formula & space group & case & theory & result \\
\hline
Ti-W compound TiW & Cmmm, No. 65 & (010) in-plane biaxial strain of +3%, no out-of-plane cell relaxation & PBE & lowest optical phonon frequency at Γ (imaginary shown as negative) 133.4 cm^-1 \\
Ge3Sb4 & P6_3/m, No. 176 & - & LDA & lowest optical phonon frequency at Γ (imaginary shown as negative) -60.13 cm^-1 \\
In2AlP2As & I-4m2, No. 119 & - & PBEsol & lowest optical phonon frequency at Γ (imaginary shown as negative) 55.40 cm^-1 \\
InBN2 & P-4m2, No. 115 & +1% [110] uniaxial strain & PET-MAD-S 1.6 (machine-learned potential) & lowest optical phonon frequency at Γ (imaginary shown as negative) 242.4 cm^-1 \\
Pb3HfTi2S9 (lead hafnium titanium sulfide) & Cmmm, No. 65 & - & SevenNet-l3i5 (machine-learned potential) & lowest optical phonon frequency at Γ (imaginary shown as negative) -107.0 cm^-1 \\
V2WNb2C5 & R-3m & - & PET-OMAD-S (machine-learned potential) & lowest optical phonon frequency at Γ (imaginary shown as negative) 72.84 cm^-1 \\
TiAlAs2 (titanium aluminum arsenide) & P-4m2, No. 115 & - & SevenNet-l3i5 (machine-learned potential) & lowest optical phonon frequency at Γ (imaginary shown as negative) 61.49 cm^-1 \\
Ag-Cu-In compound AgCuIn4 & I422, No. 97 & +2% [001] uniaxial strain & PET-MAD-S 1.6 (machine-learned potential) & lowest optical phonon frequency at Γ (imaginary shown as negative) 51.63 cm^-1 \\
LiTaO3 (lithium tantalum oxide) & Cmcm, No. 63 & -3% equibiaxial strain in (100) & PET-OMAD-S (machine-learned potential) & lowest optical phonon frequency at Γ (imaginary shown as negative) 72.39 cm^-1 \\
3R-CaSi2 & R-3m, No. 166 & - & r2SCAN & lowest optical phonon frequency at Γ (imaginary shown as negative) 169.6 cm^-1 \\
W-Mo compound WMo2 & P-3m1, No. 164 & +1% equibiaxial strain in (0001) & r2SCAN & lowest optical phonon frequency at Γ (imaginary shown as negative) 175.9 cm^-1 \\
Ba2SnTiO6 (barium tin titanium oxide) & Fm-3m, No. 225 & +2% equibiaxial strain in (001) & PBE & lowest optical phonon frequency at Γ (imaginary shown as negative) 100.8 cm^-1; relative permittivity εr (electronic contribution, averaged over directions) 5.407; long-wavelength index of refraction (isotropic average) 2.325; linear birefringence (e-ray index minus o-ray index) 0.000 \\